Calculated properties

[DFT (PBEsol)] tetragonal Cu2VNbGe4 (P4mm) (remark: without LO-TO splitting): highest zone-center phonon = 280 cm-1
[DFT (PBEsol)] orthorhombic In5P3Sb2 (Imm2) (remark: without LO-TO splitting): highest zone-center phonon = 322 cm-1
[DFT (PBEsol)] trigonal Zn3Mg3Se5Te (P3m1) (remark: without LO-TO splitting): highest zone-center phonon = 322 cm-1
[DFT (PBEsol)] Si (Ia-3), +3% uniaxial strain along [001], other dimensions held (remark: doubtful: differences from other cells or methods may come from unequal k-meshes, smearings or other settings; without LO-TO splitting): highest zone-center phonon = 442 cm-1 [observed: unstrained Si (Fd-3m): highest zone-centre phonon = 520 cm⁻¹ (Raman scattering)]
[PET-MAD-S 1.6 (machine-learned potential)] tetragonal MgAgCaSi2 (I-4m2) (remark: without LO-TO splitting): highest zone-center phonon = 446 cm-1
[PET-MAD-S 1.6 (machine-learned potential)] tetragonal CdZnAg2Au4 (I4/mmm), +1% uniaxial strain along [110] (remark: without LO-TO splitting): highest zone-center phonon = 164 cm-1
[PET-OMat-S (machine-learned potential)] hexagonal Al3Sc4 (P6/mmm) (remark: without LO-TO splitting): highest zone-center phonon = 373 cm-1
[PET-OMat-S (machine-learned potential)] tetragonal B7NSb6 (I-4m2) (remark: without LO-TO splitting): highest zone-center phonon = 688 cm-1
[hybrid DFT (HSE06)] monoclinic gallium orthoniobate (GaNbO4) (C2/m), +1.5% biaxial strain in the (010) plane (remark: without LO-TO splitting): highest zone-center phonon = 913 cm-1
[SevenNet-l3i5 (machine-learned potential)] orthorhombic AlNi2Lu2 (Immm) (remark: without LO-TO splitting): highest zone-center phonon = 298 cm-1
[DFT (r2SCAN)] tetragonal ZnCuAgGeTe4 (I-4) (remark: without LO-TO splitting): highest zone-center phonon = 219 cm-1
[DFT (r2SCAN)] omega-phase titanium, -1.5% uniaxial strain along [0001] (remark: without LO-TO splitting): highest zone-center phonon = 239 cm-1
[hybrid DFT (HSE06)] Mg3Mn2HgS6 (P3m1) (remark: not the ground state; without LO-TO splitting): highest zone-center phonon = 397 cm-1
[hybrid DFT (HSE06)] orthorhombic Cu2AgMo (Pmm2) (remark: without LO-TO splitting): highest zone-center phonon = 231 cm-1
[PET-MAD-S 1.6 (machine-learned potential)] tetragonal MoTiCN (I-4m2) (remark: without LO-TO splitting): highest zone-center phonon = 587 cm-1
[SevenNet-0 (machine-learned potential)] hexagonal Mn3Ge (P63/mmc) (remark: without LO-TO splitting): highest zone-center phonon = 243 cm-1
[PET-OMat-S (machine-learned potential)] Ti2Ta2Ru (I4/mmm) (remark: without LO-TO splitting): highest zone-center phonon = 307 cm-1
[DFT (LDA)] hexagonal AlTa (P-6m2) (remark: without LO-TO splitting): highest zone-center phonon = 338 cm-1
[r²SCAN+D3(BJ)] monoclinic AgPCO (P21/m) (remark: without LO-TO splitting): highest zone-center phonon = 1962 cm-1
[DFT (r2SCAN)] orthorhombic TlKSSe (I212121) (remark: without LO-TO splitting): highest zone-center phonon = 289 cm-1
[DFT (PBEsol)] tetragonal TlAlSb2 (I-42d), on the lattice of AlTlBi2 (remark: without LO-TO splitting): highest zone-center phonon = 264 cm-1
[DFT (r2SCAN)] orthorhombic AlGa5P4Sb2 (Pmm2) (remark: without LO-TO splitting): highest zone-center phonon = 413 cm-1
[PET-MAD-S 1.6 (machine-learned potential)] tetragonal Zn4CsP2As (P4/mmm) (remark: without LO-TO splitting): highest zone-center phonon = 312 cm-1
[DFT (r2SCAN)] tetragonal ZnLiNO4 (I-4) (remark: without LO-TO splitting): highest zone-center phonon = 944 cm-1